Simulation summary

| Crystal | Case | Method | Remark | Result |
|---|---|---|---|---|
| amorphous InZnO_x (In/Zn = 2/1) | O atom (bonded to 4 In and 1 Zn; 2.33 Å from the defect) at an O vacancy holding one H (charge -1; as H on metal; the missing O was bonded to 3 In; nearest metals In at 1.7 Å, In at 2.3 Å, In at 2.5 Å, In at 3.0 Å and In at 3.0 Å) | r2SCAN | such values missed their lab check; a learned potential made the glass; the structure isn't a minimum in HSE06; it may ionize in a larger cell; metals trap two of the electrons, and in HSE06 such forms are almost never as stable as charge +1 | ¹⁷O quadrupolar coupling constant C_Q -2.01 MHz; ηQ 0.60 |
| amorphous GaZnO_x (Ga/Zn = 2/1) | O atom (bonded to 4 Ga; 2.57 Å from the defect) at interstitial H (charge -1; as H on metal; nearest metals Ga at 1.7 Å, Ga at 1.8 Å, Zn at 2.7 Å, Zn at 3.0 Å and Ga at 3.1 Å) | LAK on r2SCAN geometries | such values missed their lab check; a learned potential made the glass; usually not the lowest form at this charge | ¹⁷O quadrupolar coupling constant C_Q 2.89 MHz |
| amorphous InGaO_x (In/Ga = 1/1) | O atom (bonded to 1 In and 2 Ga; 2.86 Å from the defect) at interstitial H (charge +1; as a hydroxyl; nearest metals Ga at 2.5 Å, In at 2.6 Å, In at 2.9 Å, Ga at 3.1 Å and Ga at 3.2 Å) | HSE06 on r2SCAN geometries | such values missed their lab check; a learned potential made the glass | ¹⁷O quadrupolar coupling constant C_Q 3.91 MHz |
| amorphous InZnO_x (In/Zn = 1/3) | O atom (bonded to 4 Zn at 1.94 to 2.04 Å), quenched sample no. 7, free of defects | HSE06 on r2SCAN geometries | such values missed their lab check; a learned potential made the glass | ¹⁷O quadrupolar coupling constant C_Q -1.68 MHz |